crystal	symmetry	case	theory	result	experimental value
rhombohedral SbAs (antimony arsenide)	R3m	+3% shear strain between [11-20] and [0001]	DFT (r2SCAN)	lowest optical phonon frequency at Γ (imaginary shown as negative) 138.1 cm^-1	-
tetragonal La2O3 (lanthanum oxide)	P-4m2	-	LDA+U	computed smallest valence-to-conduction band gap at the same k-point 2.114 eV	La2O3 (C-form, Ia-3): optical gap = 5.6 eV (film, onset of strong absorption, UV absorption edge)
WMoSe4	-	2D sheet, +1% biaxial strain in its plane	hybrid DFT (HSE06)	ionization potential 5.64 eV	-
Li2AgNbO4	P-6m2	-	DFT (r2SCAN)	near-Fermi-level density of states (DOS, window half-width ≈ 0.2 eV) 0.182 states/eV per atom	-